Computed values

Crystal & Symmetry & Case & Theory & Remark & Ionization potential [eV] \\
\hline
ZnBeTe2 & Pna2_1, orthorhombic & (010) slab, 8.2-Å-thick slab & HLE17 & - & 6.83 \\
GaO & Immm & (010) surface, 9.9 Å film & r2SCAN+D3(BJ) & - & 5.53 \\
ordered Mg0.5Cd0.5S0.75Te0.25 & R3m, rhombohedral & (11-20) slab, 10.5-Å-thick slab & r2SCAN+rVV10 & - & 5.79 \\
Al2In2BAs5 & R3m, rhombohedral & (11-20) slab, 8.0-Å-thick slab & r2SCAN+D3(BJ)-ATM & - & 5.23 \\
V3Sc2O8 & C2/m, monoclinic & (100) slab, 14.9-Å-thick slab & r2SCAN+rVV10 & - & 1.48 \\
AuYSrSe3 & P2_1/m, monoclinic & (010) slab, 8.2-Å-thick slab & optB88-vdW & - & 5.87 \\
orthorhombic CuGeO3 & Pmma & sheet, 2 layers & LDA+U & not the ground state & 7.15 \\
HfPbO3 & C2/m, monoclinic & (110) slab, 7.5-Å-thick slab & rev-vdW-DF2 & - & 5.29 \\
Zr2HfCa3N6 & C2/m, monoclinic & (100) slab, 21.1-Å-thick slab & DFT (r2SCAN) & - & 3.39 \\
AuBa2O2Br & R-3m, rhombohedral & (11-20) slab, 6.4-Å-thick slab & SCAN+rVV10 & - & 3.78 \\
H3OBr & - & neutral missing O atom (v_O) in a sheet, 35-atom host supercell & DFT (PBEsol) & doubtful & 7.26 \\
InGaAl3P5 & Imm2 & (100) surface, 5.9 Å film & hybrid DFT (HSE06) & - & 5.90 \\
ordered Mg0.4Cd0.6S & I-4m2, tetragonal & (100) slab, 4.1-Å-thick slab & SOGGA & - & 6.10 \\
Sn4CdTe5 & I4, tetragonal & (110) slab, 13.9-Å-thick slab & HSE12s & doubtful: this k-mesh is coarse for a metal & 4.52 \\
InAlAs2 & P3m1 & (11-20) surface, 12.4 Å film & DFT (PBEsol) & - & 5.10 \\
ordered Si0.5Ge0.5 & C2, monoclinic & (100) slab, hydrogen-terminated film, 12.3 Å thick & DFT (r2SCAN) & - & 4.90 \\